DFT results

Within HSE06 on r²SCAN geometries, a Zn atom (bonded to 3 O; to 4 O without the defect; 2.65 Å from the defect) at an O vacancy (charge 0; the missing O was bonded to 1 In, 1 Ga and 1 Zn; nearest metals In at 1.6 Å, Ga at 1.6 Å, Zn at 2.7 Å, Zn at 3.1 Å and Ga at 3.4 Å) in amorphous InGaZnO4 (remark: such values missed their lab check; a learned potential made the glass) is found to have a ⁶⁷Zn C_Q of 42.2 MHz.